An O atom (of a hydroxyl; neighbours Ga at 2.04 Å (which has 5 O), Zn at 2.08 Å (4 O); H at 0.979 Å; 0.98 Å from the defect) at interstitial H (charge +1; as a hydroxyl; nearest metals Ga at 2.4 Å, Zn at 2.5 Å, Zn at 2.6 Å, Zn at 2.8 Å and Ga at 2.9 Å) in amorphous Ga-Zn oxide (Ga:Zn = 1:2) (1 eV broadening, energy scale calibrated to ZnO's measured peak) was studied in LAK with a full core hole on r2SCAN geometries (remark: not checked against measurements; a learned potential made the glass; includes a lasting rearrangement of the glass), where its peak cross-section of the O K-edge absorption (1st of 2 peaks) equals 1.05 Mb and its peak cross-section of the O K-edge absorption (2nd of 2 peaks) equals 1.10 Mb.

Within r2SCAN with half a core hole, an O atom (neighbours Ga at 1.83 Å (which has 4 O), Zn at 1.93 Å (4 O), Zn at 1.95 Å (4 O)) in amorphous InGaZnO4 of low density (5.24 g/cm³) (defect-free, quenched sample 8, 1 eV broadening, energy scale calibrated to ZnO's measured peak) (remark: not checked against measurements; a learned potential made the glass) is found to have a peak cross-section of the O K-edge absorption (1st of 2 peaks) of 1.21 Mb and a peak cross-section of the O K-edge absorption (2nd of 2 peaks) of 0.57 Mb.

An O atom (neighbours Zn at 1.93 Å (which has 4 O), Zn at 1.97 Å (4 O), Zn at 1.99 Å (4 O), Zn at 2.02 Å (5 O)) in amorphous Ga-Zn-O with Ga:Zn = 1:5 (quench 7, defect-free, rearranged to lower energy, 1 eV broadening, energies calibrated to expt. ZnO peak) was studied in r2SCAN with half a core hole (remark: not checked against measurements; a learned potential made the glass), where its peak cross-section of the O K-edge absorption (1st of 4 peaks) equals 1.07 Mb, its peak cross-section of the O K-edge absorption (2nd of 4 peaks) equals 1.05 Mb, its peak cross-section of the O K-edge absorption (3rd of 4 peaks) equals 0.55 Mb and its peak cross-section of the O K-edge absorption (4th of 4 peaks) equals 0.49 Mb.